Calculated properties

| compound | space group | experiment | method | strongest infrared line [cm-1] | strongest infrared line's intensity [km/mol] | total infrared intensity [km/mol] | highest polar longitudinal frequency [cm-1] |
|---|---|---|---|---|---|---|---|
| Zn2SeS | R3m | - | r²SCAN | 260 | 350 | 916 | 333 |
| cubic CdCsBr3 | - | - | r2SCAN+rVV10 and r2SCAN | 163 | 323 | 534 | 192 |
| silver scandium selenide (AgScSe2) | P-3m1, #164 | - | r²SCAN | 175 | 1322 | 1706 | 297 |
| Na2Er2B2TeO10 | P21/c | - | r²SCAN | 1380 | 2883 | 12519 | 1468 |
| barium palladium fluoride (BaPdF5) | P-1, #2 | - | r²SCAN | 531 | 230 | 1278 | 621 |
| yttrium copper oxide (Y2CuO4) | Cmce, #64 | - | r2SCAN and HSE06 | 341 | 1063 | 5275 | 651 |
| TmOI | P4/nmm, #129 | - | r2SCAN+rVV10 and r2SCAN | 381 | 1174 | 1599 | 575 |
| dysprosium cadmium sulfide (Dy2CdS4) | Fd-3m, #227 | - | r2SCAN+rVV10 and r2SCAN | 187 | 1988 | 3060 | 327 |
| calcium chromium ruthenium oxide (Ca2CrRuO6) | C2/m, #12 | - | r2SCAN+U and HSE06 | 567 | 2873 | 15011 | 794 |
| CuZnPdO4 | Imma | - | r2SCAN and HSE06 | 538 | 1220 | 3327 | 660 |
| cubic BiLi3 | - | - | r²SCAN | 155 | 1528 | 1561 | 317 |
| HfSrSiO5 | C2/c, #15 | - | r²SCAN | 578 | 1262 | 7484 | 981 |
| barium silver antimonide (Ba2AgSb) | Fm-3m, #225 | - | r2SCAN+rVV10 and r2SCAN | 97 | 1005 | 1006 | 122 |
| orthorhombic Ca2Si | Pnma | - | r²SCAN | 192 | 495 | 2135 | 303 |
| shortite Na2Ca2C3O9 | - | - | r²SCAN | 1493 | 2893 | 10022 | 1598 |
| magnesium cadmium telluride (Mg2CdTe3) | Cc, #9 | - | r2SCAN+rVV10 and r2SCAN | 245 | 272 | 1285 | 281 |
| barium platinum zirconium oxide (Ba2PtZrO6) | Fm-3m, #225 | - | r²SCAN | 546 | 7484 | 12355 | 719 |
| Ba5Zn2B4O12F2 | C2/c, #15 | - | r²SCAN | 1197 | 4007 | 15496 | 1373 |
| silver gold fluoride (Ag5AuF4) | Cm, #8 | - | r²SCAN | 199 | 332 | 2069 | 344 |
| calcium bismuth fluoride (CaBi2F12) | P-1, #2 | - | r2SCAN+rVV10 and r2SCAN | 528 | 517 | 2726 | 617 |
| cubic MnCsCl3 | - | - | r2SCAN+U+rVV10 and HSE06 | 117 | 518 | 917 | 276 |
| Ba4SeS3 | Cmmm, #65 | - | r2SCAN+rVV10 and r2SCAN | 155 | 609 | 2615 | 246 |
| HgAg2GeSeS3 | Cm, #8 | - | r²SCAN | 345 | 506 | 2106 | 384 |
| rock-salt PbSe | - | zone-centre LO phonon = 133 cm⁻¹ (NaCl type, 300 K) | r2SCAN+rVV10 and r2SCAN | 44 | 1205 | 1205 | 148 |
| Zn2AuGaTe4 | I-42m | - | r2SCAN+rVV10 and r2SCAN | 202 | 353 | 1074 | 220 |
| palladium tin fluoride (PdSnF6) | R-3, #148 | - | r2SCAN and HSE06 | 539 | 809 | 1974 | 629 |
| C8H6CdCl2N4 | Cmcm | - | r2SCAN+rVV10 and r2SCAN | 202 | 134 | 1508 | 3231 |
| Ba2PN3 | P-1, #2 | - | r²SCAN | 906 | 1735 | 6828 | 996 |
| Zn2BO4H | P21, #4 | - | r²SCAN | 1254 | 1305 | 4997 | 3554 |
| K2Mo2O5(C2O4)2·2H2O | P21/c, #14 | - | r2SCAN+U+rVV10 and r2SCAN+U | 3406 | 3644 | 24071 | 3437 |
| matlockite-type BaIF | P4/nmm, #129 | - | r2SCAN+rVV10 and r2SCAN | 195 | 311 | 581 | 309 |
| SrMnTeO6 | P312 | - | r2SCAN+U and HSE06 | 480 | 2884 | 6152 | 729 |